C15 Cr2Nb (Fd-3m, #227) by MS0 -> DOS within ~0.4 eV of E_F 0.975 states/eV per atom
tetragonal Sc-Ti-Rh compound ScTi4Rh5 (P4/mmm, #123), neutral Ti antisite on the Rh site (TiRh) (site 2 of 3), 40-atom cell, chemical potentials of the pure elements by SevenNet-0 (machine-learned potential) -> ΔE_f 1.49 eV
Ti5Se4 (I4/m), (101) surface, 6.5 Å film by HSE06 hybrid DFT -> work function Φ 3.48 eV
Cu2RhSe4 (P2/m), (001) surface, 5.7 Å film by HSE06 hybrid DFT (remark: doubtful: it includes the strain energy of another functional's geometry) -> E_surf 0.47 J m⁻²
Mg5PdAl (P4/mmm), Cu substituting for Mg (14-fold site), 1 in 20 by r2SCAN meta-GGA -> ΔE_sub 0.46 eV
Hf2CrIn (P4/mmm), (110) surface, 11.5 Å film by DFT (PBEsol) -> work function Φ 4.40 eV
In6Ga2As7Sb (Cm), neutral Sb-on-In antisite (site 3 of 6), 48-atom cell, from the pure elements by r2SCAN meta-GGA -> ΔE_f 2.18 eV
monoclinic ordered Ga0.6Al0.4P0.2As0.8 (Cm, #8) by HSE06 hybrid DFT -> theoretical band gap 2.04 eV